DFT results

compound, space group, case, theory, remark, ⟨d(O–Ga)⟩ over 2 Ga neighbors of the defect O [Å], total spin moment m_spin [μ_B]
zinc-blende GaAs, F-43m, "As on Ga's site next to O on As's site, charge -1, Cs symmetry", DFT (r2SCAN), may depend on the cell's size and k-points, 1.872, 0